{"compound": "rhombohedral ruthenium silicide Ru6Si", "space_group": "R-3m", "method": "r2SCAN", "net magnetization [μ_B/atom]": 0.0}
{"compound": "Cs2CeO3", "space_group": "Cmc21", "method": "r2SCAN+rVV10", "computed energy band gap [eV]": 2.6}
{"compound": "monoclinic zinc molybdenum technetium nitride Zn2MoTc2N6", "space_group": "Cm", "method": "r2SCAN", "formation energy from the elements [eV per atom]": -0.2}
{"compound": "FeSe", "space_group": "P42/mnm", "method": "r2SCAN", "bulk modulus B [GPa]": 53, "expt.": "FeSe (P4/nmm): bulk modulus 31 GPa (high-resolution neutron powder diffraction)"}
{"compound": "orthorhombic intermetallic LuMgCo2", "space_group": "Pmma", "method": "r2SCAN", "largest local moment [μB]": 1.85, "volume magnetization μ0M [T]": 0.52, "modulus of the electron spin polarization P(EF) [%]": 9, "energetic preference for ferromagnetism over the lowest-lying alternative ordering [meV per magnetic atom]": 7}
{"compound": "triclinic Ag5SbPON", "space_group": "P1", "method": "r2SCAN+rVV10", "net magnetization [μ_B/atom]": 0.0}
{"compound": "orthorhombic ordered Hf0.5Ti0.5CrMn", "space_group": "Imm2", "method": "r2SCAN", "density [g/cm3]": 8.13, "energy relative to the most stable decomposition products [meV per atom]": 76, "cohesive energy per atom [eV per atom]": 4.10, "density of states at the Fermi level [per eV per atom]": 0.85}
{"compound": "monoclinic barium magnesium tungsten oxide BaMgWO5", "space_group": "P2_1/c", "method": "r2SCAN", "density [g/cm3]": 6.00, "cohesive energy per atom [eV per atom]": 6.04}
{"compound": "triclinic yttrium bismuth iridium oxide YBiIrO5", "space_group": "P-1", "method": "r2SCAN+rVV10", "computed energy band gap [eV]": 0.1}
{"compound": "monoclinic indium tungsten nitride InWN3", "space_group": "P2_1", "method": "r2SCAN", "bulk modulus B [GPa]": 63}
{"compound": "triclinic ruthenium niobium oxide RuNb2O5", "space_group": "P-1", "method": "r2SCAN", "density [g/cm3]": 5.46, "energy relative to the most stable decomposition products [meV per atom]": 63, "cohesive energy per atom [eV per atom]": 6.64, "density of states at the Fermi level [per eV per atom]": 0.14}
{"compound": "tetragonal ordered LaCoGe0.5Si0.5", "space_group": "P4mm", "method": "r2SCAN", "formation energy from the elements [eV per atom]": -0.6}
{"compound": "PtSnCO6", "space_group": "P21", "method": "r2SCAN+rVV10", "atomic volume [Å³ per atom]": 12}
{"compound": "trigonal calcium aluminum carbide CaAl2C2(0001) surface", "space_group": "P-3m1", "method": "r2SCAN", "γ_surf [J/m2]": 1.7}
{"compound": "trigonal aluminum chromium titanium nitride AlCr2TiN4", "space_group": "P3m1", "method": "r2SCAN", "formation energy from the elements [eV per atom]": -1.3}
{"compound": "orthorhombic copper iron rhodium oxide Cu5FeRh6O13", "space_group": "Pmn2_1", "method": "r2SCAN+U", "largest local moment [μB]": 3.66, "volume magnetization μ0M [T]": 0.00, "energetic preference for ferromagnetism over the lowest-lying alternative ordering [meV per magnetic atom]": -205}